DFT results

PBEsol gives the (11-20) surface of CuPt-ordered In2PAs (R3m) (8.4 Å film) an electron affinity of 4.02 eV. LDA gives the (11-20) surface plane of NaBiS2 (sodium bismuth sulfide) (R-3m) (8.0 Å thick film) an electron affinity of 3.26 eV.